Simulation summary

WMo5N6 (C2/m) was studied in DFT (LDA), where its DOS near EF (about ±0.4 eV) equals 0.484 states/eV per atom. Within DFT (LDA), Pb5Ge2Si5 (P3m1) (under 4 GPa) is found to have a DOS near EF (about ±0.4 eV) of 0.349 states/eV per atom. Within DFT-PBEsol, La2Ru3Pt3B4 (P6/mmm) (-3% (10-10) biaxial strain) is found to have a DOS near EF (about ±0.4 eV) of 0.414 states/eV per atom, an energy relative to the unstrained structure of 27.83 meV atom⁻¹ and a mean biaxial stress (tension positive) of -11.62 GPa. Within rSCAN, ZrWAlC (P-6m2) is found to have a DOS near EF (about ±0.4 eV) of 0.499 states/eV per atom. Within DFT-PBE, Ti3NbCo8 (P-4m2) (+2% axial strain along [110] at fixed cross-section) is found to have a DOS near EF (about ±0.4 eV) of 1.455 states/eV per atom. HfV2TiSi8 (Cm) (+1% (001) biaxial strain, out-of-plane dimension fixed) was studied in DFT-PBEsol, where its DOS near EF (about ±0.4 eV) equals 0.482 states/eV per atom, its energy relative to the unstrained structure equals 2.655 meV atom⁻¹ and its mean biaxial stress (tension positive) equals 2.989 GPa. RuIrNi2Si8 (P4/mmm) was studied in DFT-PBEsol, where its DOS near EF (about ±0.4 eV) equals 0.288 states/eV per atom. ordered Sn1.5Ge0.5C (P6_3mc) (-0.75% (0001) biaxial strain) was studied in DFT-PBEsol, where its DOS near EF (about ±0.4 eV) equals 0.239 states/eV per atom, its energy relative to the unstrained structure equals 1.543 meV atom⁻¹ and its mean biaxial stress (tension positive) equals -1.310 GPa. Within vdW-DF-cx, LaIr3 (R-3m) (+3% axial strain along [1-100] at fixed cross-section) (remark: doubtful: the cells may differ in a second way, such as a distortion that only some of them made, so their differences needn't come from the stated change) is found to have a DOS near EF (about ±0.4 eV) of 0.904 states/eV per atom. Within DFT-PBE, SnGeSi4P8 (Pm) is found to have a DOS near EF (about ±0.4 eV) of 0.167 states/eV per atom. ordered CGe1.5Si3.5 (Cm) was studied in DFT (r2SCAN), where its DOS near EF (about ±0.4 eV) equals 0.126 states/eV per atom. RuV2NbO8 (Cm) (uniaxially strained by +2.25% along [001]) was studied in DFT-PBEsol, where its DOS near EF (about ±0.4 eV) equals 0.354 states/eV per atom, its spin polarization around the Fermi energy equals 39.52 %, its largest local spin magnetic moment μ_spin equals 0.735 Bohr magnetons, its energy relative to the unstrained structure equals 2.953 meV atom⁻¹ and its uniaxial stress σ (positive in tension) equals 3.713 GPa.